DFT results

When GaY5N6 [Cm, #8] is calculated with r²SCAN, the calculated band gap E_g is 1.35 eV. When Si2CGe [Pm, #6] ([001] axis strained uniaxially by +1.6%) is calculated with GFN1-xTB (tight binding), the volume is 16.9 Å³/atom.